First-principles data

We ran GGA-PBEsol on Fe$_{2}$Ni(10-10) (P-3m1, #164) (14.0 Å thick layer) (remark: doubtful: it includes the strain energy of another functional's geometry) and found that its surface energy is 2.5 J/m².
We ran EAM (force field) on PdAg$_{3}$(11-20) (P-6m2, #187) (8.4 Å thick layer) and found that its surface energy is 1.2 J/m².
When Cs$_{2}$NiF$_{6}$(110) (Fm-3m, #225) (9.4 Å thick layer) is calculated with GGA-PBEsol, the surface energy is 0.2 J/m².
We ran r2SCAN+rVV10 on RuPt(11-20) (P-6m2, #187) (9.6 Å thick layer) (remark: doubtful: it includes the strain energy of another functional's geometry) and found that its surface energy is 2.8 J/m².
When rocksalt HfC(001) (Fm-3m, #225) (11.6 Å thick layer) is calculated with GGA-PBE, the surface energy is 1.7 J/m². In experiments on HfC (phase not stated), the mean surface energy is 2.13 J/m² (1723 K, multiphase equilibrium).
We ran PET-OMAD-S (machine-learned potential) on the (0001) surface of Cu2HfP2 (P-3m1) (18.2 Å film) and found that its surface energy is 0.8 J/m².
We ran r²SCAN on the (001) surface of W2MoSi6 (C222) (6.6 Å film) (remark: doubtful: it includes the strain energy of another functional's geometry) and found that its surface energy is 2.2 J/m².
When WMoSi$_{4}$(100) (C2/m, #12) (11.8 Å thick layer) is calculated with GGA-PBE, the surface energy is 2.4 J/m².